DFT results

## AlI on the (110) surface of molybdenum
rev-vdW-DF2 results
remark: this method missed its lab check on binding energies
harmonic free energy of adsorption at 10 Pa (200 °C): -1.98 eV
harmonic free energy of adsorption at 10 Pa (300 °C): -1.74 eV
harmonic free energy of adsorption at 10 Pa (400 °C): -1.50 eV

## CH3C(CH3)C(CH3)CH3 adsorbed on Ru(10-15)
rev-vdW-DF2 results
remark: this method missed its lab check on binding energies
harmonic free energy of adsorption at 10 Pa (200 °C): -0.59 eV
harmonic free energy of adsorption at 10 Pa (300 °C): -0.30 eV
harmonic free energy of adsorption at 10 Pa (400 °C): -0.01 eV

## BH3 on the (211) surface of rhodium
r2SCAN+rVV10//rev-vdW-DF2 results
remark: the same calculation in rev-vdW-DF2 missed its lab check on binding energies; the slab's lower magnetic state isn't used
harmonic free energy of adsorption at 10 Pa (200 °C): -1.91 eV
harmonic free energy of adsorption at 10 Pa (300 °C): -1.66 eV
harmonic free energy of adsorption at 10 Pa (400 °C): -1.42 eV

## CH2CCHCCH adsorbed on Al/Co-terminated CoAl(110)
RPBE//rev-vdW-DF2 results
remark: the same calculation in rev-vdW-DF2 missed its lab check on binding energies
harmonic free energy of adsorption at 10 Pa (200 °C): -1.48 eV
harmonic free energy of adsorption at 10 Pa (300 °C): -1.16 eV
harmonic free energy of adsorption at 10 Pa (400 °C): -0.85 eV

## MoCl3 adsorbed on the Si-terminated Mo3Si(110) surface
optB88-vdW//rev-vdW-DF2 results
remark: the same calculation in rev-vdW-DF2 missed its lab check on binding energies
harmonic free energy of adsorption at 10 Pa (200 °C): -2.64 eV
harmonic free energy of adsorption at 10 Pa (300 °C): -2.35 eV
harmonic free energy of adsorption at 10 Pa (400 °C): -2.07 eV

## SiCl3I adsorbed on the Si-terminated CoSi2(111) surface
r2SCAN+rVV10//rev-vdW-DF2 results
remark: the same calculation in rev-vdW-DF2 missed its lab check on binding energies
harmonic free energy of adsorption at 10 Pa (200 °C): 0.78 eV
harmonic free energy of adsorption at 10 Pa (300 °C): 1.04 eV
harmonic free energy of adsorption at 10 Pa (400 °C): 1.28 eV

## Si-terminated hexagonal MoSi2(10-11) with adsorbed HF
r2SCAN+rVV10//rev-vdW-DF2 results
remark: the same calculation in rev-vdW-DF2 missed its lab check on binding energies
harmonic free energy of adsorption at 10 Pa (200 °C): 0.67 eV
harmonic free energy of adsorption at 10 Pa (300 °C): 0.85 eV
harmonic free energy of adsorption at 10 Pa (400 °C): 1.03 eV

## AlClI2 adsorbate on the Al/Ir-terminated IrAl(110) facet
RPBE//rev-vdW-DF2 results
remark: the same calculation in rev-vdW-DF2 missed its lab check on binding energies
harmonic free energy of adsorption at 10 Pa (200 °C): -0.62 eV
harmonic free energy of adsorption at 10 Pa (300 °C): -0.35 eV
harmonic free energy of adsorption at 10 Pa (400 °C): -0.08 eV

## AlClF2 adsorbate on the Al/Ni-terminated NiAl(110) facet
optB88-vdW//rev-vdW-DF2 results
remark: the same calculation in rev-vdW-DF2 missed its lab check on binding energies
harmonic free energy of adsorption at 10 Pa (200 °C): -0.64 eV
harmonic free energy of adsorption at 10 Pa (300 °C): -0.38 eV
harmonic free energy of adsorption at 10 Pa (400 °C): -0.12 eV

## CH3I adsorbed on the silicon-terminated (021) face of the C49 polymorph of TiSi2 (a axis shortest, b axis longest)
rev-vdW-DF2 results
remark: this method missed its lab check on binding energies
harmonic free energy of adsorption at 10 Pa (200 °C): 0.58 eV
harmonic free energy of adsorption at 10 Pa (300 °C): 0.80 eV
harmonic free energy of adsorption at 10 Pa (400 °C): 1.02 eV

## HF on the (110) surface of tungsten
r2SCAN+rVV10//rev-vdW-DF2 results
remark: the same calculation in rev-vdW-DF2 missed its lab check on binding energies
harmonic free energy of adsorption at 10 Pa (200 °C): 0.53 eV
harmonic free energy of adsorption at 10 Pa (300 °C): 0.73 eV
harmonic free energy of adsorption at 10 Pa (400 °C): 0.92 eV

## ZnCl2 on the (111) surface of copper
optB88-vdW//rev-vdW-DF2 results
remark: the same calculation in rev-vdW-DF2 missed its lab check on binding energies; some starts fell apart, so it may be short-lived
harmonic free energy of adsorption at 10 Pa (200 °C): -0.22 eV
harmonic free energy of adsorption at 10 Pa (300 °C): 0.01 eV
harmonic free energy of adsorption at 10 Pa (400 °C): 0.23 eV